Computed values

formula  symmetry  method  result
KAg3ZrSe2S2  Cmm2, #35  DFT-LDA  energy of mixing from KAg3ZrSe4 and KAg3ZrS4 in the P-43m structure -14.14 meV/atom; hole mass (harmonic mean over directions) 0.750 m_e
KAg3ZrSe3S  R3m  HSE06 hybrid DFT  energy of mixing from KAg3ZrSe4 and KAg3ZrS4 in the P-43m structure -2.828 meV/atom